Q: What does optB88-vdW on rev-vdW-DF2 geometries give for an ordered monolayer of the thiol C11H24S (R-SH → RS* + ½ H2, R = undecyl) on clean Mo(110) (4.09 × 10¹⁴ molecules/cm², 2 per cell) (remark: not checked against measurements; noisy by about 0.05 eV)?
A: The work function Φ of the uncoated substrate is 4.86 eV.

Q: What does optB88-vdW//rev-vdW-DF2 give for the cleavage of one Al–I bond in adsorbed Al(CH<sub>3</sub>CH(CH<sub>2</sub>)CH<sub>3</sub>)I2 to give adsorbed Al(CH<sub>3</sub>CH(CH<sub>2</sub>)CH<sub>3</sub>)I and I on Al-terminated Al<sub>3</sub>Ti(110) (remark: the same calculation in rev-vdW-DF2 missed its lab check; an adsorbate has partly split)?
A: The E<sub>a</sub> from the adsorbed reactant is 0.06 eV.

Task: estimate the r²SCAN+rVV10 result for (0001)-oriented wurtzite GaN between shorted (110)-oriented tungsten electrodes (8 cation planes thick, bcc W strained to fit the film, single domain) (remark: this method missed its lab check; an interface reacted; a band edge is near the Fermi level in r2SCAN+rVV10, so carriers may spill into the film; includes any change in the interface's bonding).
Answer: n-type SBH difference between polarization states (away from minus toward the electrode) -1.07 eV, change in electron barrier height on polarisation reversal (away from the electrode minus towards it, rescaled to a thick film) -1.02 eV and effective screening length -0.034 Å

Q: What does B2GP-PLYP-D3(BJ)//ωB97X-D3(BJ) give for the gas-phase dissociative electron attachment e⁻ + RuCpH → RuCp⁻ + H (remark: not checked against measurements; a ground state's spin is unsure)?
A: The thermodynamic threshold energy at 0 K is 2.78 eV.

Q: What does LAK on r²SCAN geometries give for an O atom (neighbours Ga at 1.85 Å (which has 4 O), Zn at 1.94 Å (4 O), In at 2.21 Å (6 O); H at 2.11 Å; 2.11 Å from the defect) at interstitial H (charge 0; as H on metal; nearest metals Zn at 1.8 Å, Ga at 2.2 Å, In at 3.2 Å, In at 3.3 Å and Ga at 3.3 Å) in amorphous In-Ga-Zn oxide (In:Ga:Zn = 1:2:1) (remark: a learned potential made the glass; the structure isn't a minimum in HSE06; this form is never the stable one in HSE06)?
A: The isotropic hyperfine interaction constant of the ¹⁷O nucleus is -87.0 MHz, the smallest-magnitude ¹⁷O A-tensor principal component is -51.0 MHz, the intermediate-magnitude principal value of the ¹⁷O hyperfine tensor is -52.0 MHz and the ¹⁷O hyperfine principal value (largest in magnitude) is -157 MHz.

Q: What does r2SCAN meta-GGA give for an H atom (of a hydroxyl; nearest O at 0.967 and 2.44 Å; its O has Zn at 1.96 Å (which has 4 O), Zn at 1.97 Å (4 O)) at interstitial H (charge -1; as a hydroxyl; nearest metals Zn at 2.4 Å, Zn at 2.4 Å, Zn at 2.6 Å, Zn at 2.8 Å and Zn at 2.9 Å) in amorphous indium zinc oxide with an atomic In:Zn ratio of 1:5 (remark: such values missed their lab check, which had only other elements; a learned potential made the glass; it may ionize in a larger cell; metals trap two of the electrons, and in HSE06 such forms are almost never as stable as charge +1; includes a lasting rearrangement of the glass)?
A: The NQCC C_Q for ²H is 0.300 MHz and the quadrupole asymmetry parameter η is 0.03.

Task: estimate the HSE06 hybrid DFT result for Tc on Si's site in 4H-SiC (P63mc) (in its lowest form at each charge) (remark: not checked against measurements).
Answer: Ω<sub>rel</sub> for q = +1 with E<sub>F</sub> at the valence-band maximum 5.1 Å^3, relaxation volume in charge state +1 with the Fermi level at the conduction band minimum 5.5 Å^3, biaxial strain coefficient of the formation energy ((001) plane, tensile strain positive) in charge state +1, Fermi energy at the valence-band maximum -188 meV/% and dE_f/dε (uniaxial stress ∥ [100], tensile ε > 0, q = +1, E<sub>F</sub> = E<sub>VBM</sub>) -74 meV/%

Q: What does transition-state theory on r²SCAN+rVV10 give for MoO2Cl2 adsorbed on a full inhibitor layer of (dimethylamino)trimethylsilane (bound by SiMe3(NMe2) → SiC3H9* + C2H6N*; 1.3 per nm²) on bare C54-TiSi<sub>2</sub>(001) slab (surface cell area 1.57 nm²) (remark: not checked against measurements; the slab has a lower form; with estimated vibrations)?
A: The Arrhenius activation energy of molecular desorption at 400 °C is 4.83 eV, the log10(ν<sub>des</sub> / s⁻¹) for desorption of the intact molecule at 400 °C is 19.2, the log10 of the rate coefficient for molecular desorption in s⁻¹ at 250 °C is -27.4, the log10 of the rate coefficient for molecular desorption in s⁻¹ at 400 °C is -17.0 and the log10 of the rate coefficient for molecular desorption in s⁻¹ at 550 °C is -10.4.

Task: estimate the LAK on r²SCAN geometries result for a Zn atom (bonded to 4 O at 1.88 to 2.04 Å) in amorphous InGaZnO4 (cooled at 270 K/ps) (defect-free, quenched sample 8) (remark: such values missed their lab check; a learned potential made the glass).
Answer: electric quadrupole interaction constant C_Q(⁶⁷Zn) -16.4 MHz

Task: estimate the r²SCAN+rVV10//rev-vdW-DF2 result for the reaction Rh(acac)(CO)2* → Rh(CO)2* + acac* on Al/Rh-terminated RhAl(110) (acac: acetylacetonate) (remark: the same calculation in rev-vdW-DF2 missed its lab check; the barrier may be too low, as DFT didn't follow the whole path).
Answer: E<sub>a</sub> from the adsorbed reactant 0.47 eV and E<sub>TS</sub> − E(gas-phase reactant) -2.74 eV

Task: estimate the r2SCAN meta-GGA result for a vacancy–Hf defect pair (V<sub>Si</sub>–Hf<sub>Si</sub>) in α-quartz silicon dioxide (charge state 0) (remark: such values missed their lab check).
Answer: initial-state O 1s core-level binding energy shift relative to the pristine crystal for an atom 3.1 Å from the defect center (higher value of 2 inequivalent site types at that distance) -0.54 eV, initial-state Si 2p core-level binding energy shift relative to the pristine crystal for an atom 3.2 Å from the defect center 0.65 eV, initial-state Si 2p core-level binding energy shift relative to the pristine crystal for an atom 3.3 Å from the defect center -0.53 eV, initial-state Si 2p core-level binding energy shift relative to the pristine crystal for an atom 3.4 Å from the defect center 0.53 eV, initial-state O 1s core-level binding energy shift relative to the pristine crystal for an atom 3.6 Å from the defect center 0.19 eV and initial-state O 1s core-level binding energy shift relative to the pristine crystal for an atom 3.7 Å from the defect center 0.37 eV

Q: What does PBEsol on r²SCAN geometries give for the model's 20 O atoms bonded to two Hf and one Ti in the amorphous HfO2 in a stack of amorphous HfO2 between TiN(001) electrodes with 5.2 more O per nm² (remark: atoms' shifts narrowly missed their lab check; one small model of the interface; the stack has a lower, rebuilt form; the shift's zero is unsure by a few tenths of an eV)?
A: The average initial-state O 1s core-level shift relative to the mean line in amorphous HfO<sub>2</sub> 3 to 5.5 Å from the metal is 0.46 eV, the min. initial-state O 1s BE shift vs. the mean BE in a-HfO<sub>2</sub>, 3–5.5 Å from the metal is 0.32 eV and the upper end of the range of initial-state O 1s XPS shifts relative to the mean line 3 to 5.5 Å away from the metal in amorphous HfO<sub>2</sub> is 0.64 eV.

Q: What does r2SCAN meta-GGA give for near-interface H interstitial in nitrided SiO<sub>2</sub>/4H-SiC on the polar faces (4.9 Å into the 4H-SiC from interface 1, the Si face, (0001), of 4H-SiC against nitrided SiO2, bonded to 1 C + 1 Si at charge +1, bonded to 4 Si at charge -1) (remark: one site in one model; a metastable level in HSE06; its depth differs with its charge; the same calculation in HSE06 missed its lab check)?
A: The E<sub>t</sub> − E<sub>v</sub> (0/-1), 4H-SiC is 0.84 eV.

Q: What does r2SCAN meta-GGA give for diffusion of the Si self-interstitial along the (101) twin boundary in MnP-type NiSi (remark: not checked against measurements; a path might leave an antisite behind)?
A: The [010] migration barrier is 1.55 eV.

Task: estimate the r²SCAN+rVV10 result for rhenium-doped 2H-MoSe<sub>2</sub> (P63/mmc) at a doping level of 5.0×10²⁰ atoms/cm³ (3.12% Mo-site substitution) (bulk layered material, neutral dopants in a periodic supercell, r2SCAN+rVV10 lattice constants of the pristine host) (remark: not checked against measurements; rough, as the carriers share unlike valleys).
Answer: mean normal strain (ε<sub>xx</sub> + ε<sub>yy</sub> + ε<sub>zz</sub>)/3 on freeing the cell -0.082 %, stress-free strain along c -0.128 %, eigenstrain perpendicular to the c axis -0.060 %, doping-induced linear strain coefficient β (ε = βN) -1.63 Å^3 and calculated shift in band-gap energy when only the dopants' lattice strain is included -0.005 eV

Task: estimate the HSE06 on r²SCAN+rVV10 geometries result for a free-standing ZrO<sub>2</sub> slab (parent phase: polar orthorhombic Pca21, orientation: (010), cation layers: 6) (peroxide-type oxygen adsorption on both sides, 2 O per side per 27 Å² cell, polar c-axis) (remark: not checked against measurements; the k-mesh can miss a band edge).
Answer: EA (bulk band edge, mean of both faces) 4.73 eV